Calculations on the point defect Fe_Ni (next to 6 Co and 6 Ni) in IrCo2Ni (P3m1) (25% Fe) with revPBE yield an electronic density of states near the Fermi level (within about 0.4 eV) of 1.242 states/eV per atom, a degree of spin polarisation around E_F of -24.06 %, a total magnetization of the cell of 18.57 Bohr magnetons and a largest on-site spin moment of 2.485 Bohr magnetons.
With rigid-ion Morse (force field), we obtain for ordered SrZr0.5Ti0.5O3 (P4/mmm) a volume per atom of 13.2 Å³ per atom.
With PBEsol, we obtain for the point defect Sn_Al in D0c Pt3Al (1 in 8) (remark: doubtful: the average over energy may be far from the value at the Fermi level itself, and can even change the other way) an electronic density of states near the Fermi level (within about 0.4 eV) of 0.526 states/eV per atom.
With r2SCAN, we obtain for La3SiI5 (P-1) an E_form of -1.65 eV per atom.
Calculations on a (0001)-oriented surface of beta-Ge3N4 (P6_3/m) (6.2 Å film) with PBEsol yield a theoretical band gap of 1.16 eV.
With MS2, we obtain for CdAs2 (I4_122) a volume per atom of 24.8 Å³ per atom.
With LDA, we obtain for a (010)-oriented surface of ordered NiGe0.5Si0.5 (Pmn2_1) (16.2 Å film) a WF of 4.94 eV.
Calculations on a 2D form of HfZrVSe6 (P3m1) (2 layers) with PBE+D3(BJ) yield a net magnetization of 0.21 Bohr magnetons per atom.
Calculations on Mn3MgC (Pm-3m) with PBEsol (remark: doubtful) yield a shear modulus (VRH average) of 71.68 GPa, a Hill Young's modulus E_H of 176.0 GPa, an elastic constant C12 of 46.15 GPa, a Poisson's ratio (Voigt–Reuss–Hill average) of 0.228, a longitudinal sound speed in the polycrystalline material of 5.878 km/s and a polycrystalline shear wave velocity of 3.490 km/s.
Calculations on K5Sr2Bi3 (I4/mmm) with PET-OMat-S (machine-learned potential) yield an E_form of -0.53 eV per atom.
Calculations on a (11-20)-oriented surface of ordered Zn0.5Hg0.5Te (R3m) (11.3 Å film) with HSE06 yield an IP of 5.53 eV.
Calculations on a 2D form of BiSbSeTe2 (R3m) (2 layers) with HSE06@PBE (remark: doubtful) yield an IP of 4.79 eV.